amorphous HfO2 with 6.7 OH per nm², surface O atom (bonded to 2 H and Hf; donating an H bond to O; 1.2 Å below the adsorbate-free surface's top heavy atom) beside reacted Si(nPr)Cl3 (split into C3H7Cl2Si (on O) and Cl (on Hf)), coverage 0.84 per nm² by r²SCAN+rVV10 (remark: one small patch, and a learned potential made the glass; other products may be lower) => shortest O-H bond distance 0.96 Å, maximum bond distance r_max(O–H) 1.03 Å, bond length d(O-Hf) 2.17 Å, H···acceptor distance of the hydrogen bond donated to O 1.50 Å